First-principles data

| Crystal | Symmetry | Case | Functional | Volume [Å³/atom] |
|---|---|---|---|---|
| tetragonal Y2MnZn4Ga3 | P-4m2 | - | LDA | 16.8 |
| cubic V3Co | Pm-3n | uniaxially strained by -1% along [001] | r2SCAN | 12.2 |
| tetragonal CrPt5 | P4/mmm | - | TM | 14.4 |
| trigonal Cd3Zn3Se5Te | P3m1 | - | MS-PBEl | 27.2 |